Computed values

IrSe3Y4 in No. 65 by r²SCAN+rVV10 → net magnetic moment 0.00 μB per atom
Cd3NaO4 in No. 65 by DFT (r2SCAN) → net magnetic moment 0.12 μB per atom
O5SiSrZr in No. 15 by r²SCAN+rVV10 → net magnetic moment 0.00 μB per atom
Ba18HgO54Sr35 in No. 1 by DFT (r2SCAN) → net magnetic moment 0.00 μB per atom
In3AsS3 in R3m by DFT (r2SCAN) → net magnetic moment 0.00 μB per atom
FeAl4 in Im-3m by DFT (r2SCAN) → net magnetic moment 0.38 μB per atom
B2C18F12O4 in No. 14 by DFT (r2SCAN) → net magnetic moment 0.00 μB per atom
Al15InSe8Si8 in No. 5 by r²SCANh → net magnetic moment 0.00 μB per atom